| compound | space group | case | method | remark | result |
|---|---|---|---|---|---|
| orthorhombic Ga4N2PAs | Amm2 | Si(As), substitution level 1/6 | PBEsol+D3 | - | calculated HOMO-LUMO gap 0.000 eV |
| RbSe | P31m | Bi substituting for Se (site 2 of 2), 1 in 18 | mTASK | - | calculated HOMO-LUMO gap 0.000 eV |
| Y3In3TiS8 | R-3m | Se substituting for S (5-fold site), 1 in 16 | DFT-PBEsol | - | calculated HOMO-LUMO gap 0.000 eV |
| trigonal Hf3Zr2SSe9 | P3m1 | Sb(Se) (site 1 of 9), substitution level 1/36 | r2SCAN+D3(BJ) | doubtful: the moment doesn't fit the electron count, so bands are partly filled on this k-mesh | calculated HOMO-LUMO gap 0.000 eV |
| ilmenite-type lithium niobate | R-3 | In(Nb), substitution level 1/8 | DD-RSH-CAM | - | calculated HOMO-LUMO gap 2.982 eV; total magnetic moment per cell 2 Bohr magnetons; largest atomic spin magnetic moment 0.651 Bohr magnetons |
| rhombohedral Ga7P2As3Sb2 | R3m | N(P) (site 1 of 2), 12.5% N-doped | hybrid DFT (HSE06) | - | calculated HOMO-LUMO gap 0.047 eV |
| monoclinic LiPb11Cd4Te16 | Cm | - | DFT (r2SCAN) | - | calculated HOMO-LUMO gap 0.000 eV |
| rorisite (CaFCl) | - | O(Cl), doped at 1 in 8, biaxially strained by +1.2% in the (001) plane | GW (G0W0@r2SCAN) | - | calculated HOMO-LUMO gap 5.226 eV |
| orthorhombic Zr2Br5Cl | Amm2 | neutral Zr(i), simulation box of 32 atoms | r2SCAN-L | - | calculated HOMO-LUMO gap 0.000 eV |
| CdHg3Te4 | P-4m2 | neutral Hg vacancy (site 2 of 2), 32-atom cell | DFT-PBEsol | - | calculated HOMO-LUMO gap 0.000 eV |
| tetragonal Ag6SiSO8 | I4_1/amd | Ge(Ag) (4-fold site), substitution level 1/12 | hybrid DFT (HSE06) | - | calculated HOMO-LUMO gap 0.000 eV |
| orthorhombic YMoB4 | Pbam | In(B) (site 3 of 4), substitution level 1/32 | DFT (r2SCAN) | - | calculated HOMO-LUMO gap 0.000 eV |
| trigonal Cd2Zn2S3Te | P3m1 | Bi(Te) (next to 1 Cd and 3 Zn), substitution level 1/6 | hybrid DFT (HSE06) | doubtful: the run may have ended in a false, metastable or unconverged electronic or spin state | calculated HOMO-LUMO gap 0.000 eV |
| triclinic In2Al4PSb5 | P1 | neutral P(Al) (site 1 of 4), simulation box of 24 atoms | vdW-DF-cx | - | calculated HOMO-LUMO gap 0.000 eV |
| Li2Ba2ZrS5 | C2/m | Pt substituting for Li, 1 in 6 | hybrid DFT (HSE06) | - | calculated HOMO-LUMO gap 1.002 eV; total magnetic moment per cell 1 Bohr magnetons; largest atomic spin magnetic moment 0.481 Bohr magnetons |
| Bi2Sb4S2Te7 | P3m1 | neutral Te vacancy (site 3 of 7), 45-atom cell | HSE12s | - | calculated HOMO-LUMO gap 0.161 eV |
| orthorhombic MgVO3 | Cmcm | - | DD-r2SCANH | - | calculated HOMO-LUMO gap 5.621 eV; largest atomic spin magnetic moment 0.814 Bohr magnetons |
| 2H-tungsten disulfide | - | Si(S), substitution level 1/16 | DFT (LDA) | - | calculated HOMO-LUMO gap 0.000 eV |
| monoclinic calcium metavanadate | C2/m | In(V), substitution level 1/6 | LC-ωPBE | - | calculated HOMO-LUMO gap 7.898 eV; total magnetic moment per cell 2 Bohr magnetons; largest atomic spin magnetic moment 0.869 Bohr magnetons |
| wolframite-type magnesium molybdate | P2/c | Pd(Mo), substitution level 1/4 | DFT (r2SCAN) | - | calculated HOMO-LUMO gap 0.727 eV |
| wurtzite indium arsenide | - | Au(In), substitution level 1/18 | SCAN+rVV10 | - | calculated HOMO-LUMO gap 0.000 eV |
| trigonal SnSSe | P3m1 | P(Se) (site 4 of 4), 25% P-doped | r2SCAN+rVV10 | - | calculated HOMO-LUMO gap 0.000 eV |
| 2H-GaS | - | Re incorporated on the S sublattice, substitution level 1/16 | rVV10 | - | calculated HOMO-LUMO gap 0.182 eV |
| monoclinic Ti2HgCl4 | C2/m | Br(Cl) (site 2 of 2), 25% Br-doped | DFT (LDA) | - | calculated HOMO-LUMO gap 0.133 eV |
| In5NAs4 | I-4 | - | hybrid DFT (HSE06) | - | calculated HOMO-LUMO gap 0.148 eV |
| monoclinic SrLaFeSnO6 | Pc | Mn(Fe), substitution level 1/4 | DD-RSH-CAM | not the ground state | calculated HOMO-LUMO gap 4.214 eV; total magnetic moment per cell 19 Bohr magnetons; largest atomic spin magnetic moment 4.385 Bohr magnetons |
| BaHBr2 | P2/m | Eu substituting for Ba (10-fold site), 1 in 8 | hybrid DFT (HSE06) | - | calculated HOMO-LUMO gap 4.127 eV; total magnetic moment per cell 7 Bohr magnetons; largest atomic spin magnetic moment 6.985 Bohr magnetons |
| trigonal In5Ga3Se5S3 | P3m1 | N(S) (site 1 of 3), substitution level 1/9 | rVV10 | - | calculated HOMO-LUMO gap 0.000 eV |
| calcium metagermanate wollastonite | P-1 | Au(Ge) (site 2 of 3), substitution level 1/6 | GW (G0W0@r2SCAN) | - | calculated HOMO-LUMO gap 2.141 eV |
| Sr3SiO | Pnma | P substituting for O, 25% P | r2SCAN0 | - | calculated HOMO-LUMO gap 0.000 eV |
| La2NiRuO6 | P21/c | - | hybrid DFT (HSE06) | - | calculated HOMO-LUMO gap 1.776 eV; largest atomic spin magnetic moment 1.736 Bohr magnetons |
| WMo3Se5Te3 | Pm | neutral Mo vacancy (site 2 of 3), 24-atom cell | hybrid DFT (HSE06) | - | calculated HOMO-LUMO gap 0.000 eV |